Calculated properties

r²SCAN predicts that interstitial Ca in cubic BAs (F-43m) (in the lowest form on its migration path) (remark: not checked against measurements) has a relaxation volume (charge +2, Fermi level at the valence band top) of 29.7 Å³ and a relaxation volume (charge +2, Fermi level at the conduction band bottom) of 27.4 Å³.

r²SCAN predicts that an Y substitutional on Al neighboring a N substitutional on O (Y_{Al}–N_{O}) in α-alumina (lowest-energy configuration for each charge state) (remark: not checked against measurements) has a relaxation volume (charge +1, Fermi level at the valence band top) of 15.8 Å³, a relaxation volume (charge +1, Fermi level at the conduction band bottom) of 23.7 Å³, a slope of the formation energy with tensile biaxial strain in the (001) plane (charge +1, Fermi level at the valence band top) of -327 meV/%, a slope of the formation energy with tensile strain under uniaxial stress along [100] (charge +1, Fermi level at the valence band top, minimum over orientations) of -186 meV/% and a slope of the formation energy with tensile strain under uniaxial stress along [100] (charge +1, Fermi level at the valence band top, maximum over orientations) of -77 meV/%.

HSE predicts that a vanadium substitutional on Si neighboring an As substitutional on Si in 4H-silicon carbide (lowest-energy configuration for each charge state) (remark: not checked against measurements) has a relaxation volume (charge 0) of 7.8 Å³, a slope of the formation energy with tensile biaxial strain in the (001) plane (charge 0) of -232 meV/%, a slope of the formation energy with tensile strain under uniaxial stress along [100] (charge 0, minimum over orientations) of -93 meV/% and a slope of the formation energy with tensile strain under uniaxial stress along [100] (charge 0, maximum over orientations) of -91 meV/%.

DD-r2SCAN gives a Sn substitutional on Hf neighboring a C substitutional on O (Sn_{Hf}–C_{O}) in baddeleyite-type hafnium oxide (lowest-energy configuration for each charge state) (remark: not checked against measurements) a relaxation volume (charge -2, Fermi level at the valence band top) of 12.6 Å³, a relaxation volume (charge -2, Fermi level at the conduction band bottom) of 10.1 Å³, a slope of the formation energy with tensile biaxial strain in the (001) plane (charge -2, Fermi level at the valence band top) of -132 meV/% and a slope of the formation energy with tensile strain under uniaxial stress along [100] (charge -2, Fermi level at the valence band top) of -166 meV/%.